First-principles data

formula & case & method & remark & result \\
\hline
gas-phase dissociative ionization e⁻ + IrH(chd) → IrH + chd⁺ + 2 e⁻ & chd: 1,3-cyclohexadiene & B2GP-PLYP-D3(BJ)//ωB97X-D3(BJ) & not checked against measurements & thermodynamic threshold energy at 0 K 11.36 eV \\
amorphous oxide of In and Zn in the atomic ratio 1:3 & O atom (bonded to 1 In and 3 Zn; 2.49 Å from the defect) at interstitial H (charge -1; as H on metal; nearest metals Zn at 1.6 Å, Zn at 1.8 Å, Zn at 1.8 Å, Zn at 2.5 Å and Zn at 3.3 Å) & LAK on r²SCAN geometries & such values missed their lab check; a learned potential made the glass; usually not the lowest form at this charge & ¹⁷O quadrupole coupling C_Q (eQV_zz/h) -3.15 MHz \\
gas-phase protolysis Mo(CH2CHCH2)Cp(CO)2 + HCOOH → Mo(HCOO)Cp(CO)2 + CH3CHCH2 & - & PW6B95-D3(BJ)//ωB97X-D3(BJ) & the same calculation in ωB97M-V missed its lab check on activation energies; a lower saddle may exist & activation enthalpy ΔH‡ at 298 K for the singlet pathway from isolated reactants 116.8 kJ/mol \\
Mo adatom (single) on Mo(110), top layer Mo_3Bi in composition & - & r²SCAN+rVV10 & the adatom is metastable, as it's lower once it enters or rearranges the surface; the adatom is partly embedded, or the surface buckles under it; the added element's arrangement is assumed & energy change on exchange with a surface atom -2.771 eV \\
amorphous In-Ga-Zn oxide (In:Ga:Zn = 1:2:1) & Ga atom (bonded to 4 O; 3.89 Å from the defect) at an O vacancy holding two H (charge +2; as one H on metal and a hydroxyl; the missing O was bonded to 1 Ga and 3 Zn; nearest metals Zn at 1.8 Å, Zn at 1.9 Å, Zn at 2.1 Å, Ga at 2.4 Å and In at 3.4 Å) & HSE06 on r²SCAN geometries & such values missed their lab check; a learned potential made the glass & ⁷¹Ga quadrupole coupling C_Q (eQV_zz/h) 13.6 MHz \\
two-atom system of uncharged O and Fe in free space & collision: head-on, energy: CM frame, electronic state: lowest found & scalar-relativistic PBE0 & not checked against measurements & turning-point distance for a collision energy of 1000 eV 0.3755 Å; turning-point distance for a collision energy of 3000 eV 0.2335 Å \\
incoming H atom adsorbed on Ru(0001) with 3.9 CN per nm² already on the surface & slab area 1.02 × 10⁻¹⁴ cm² per cell & rev-vdW-DF2 & this method missed its lab check on clean surfaces & formation energy referenced to gas-phase H2 -0.48 eV; weakening of adsorption relative to the clean surface (positive if weaker) 0.14 eV \\
SbOBr⁻ formation by electron attachment to gas-phase SbO2Br with loss of a neutral oxygen atom & - & r²SCAN-D4//ωB97X-D3(BJ) & not checked against measurements & thermodynamic threshold energy at 0 K 0.34 eV \\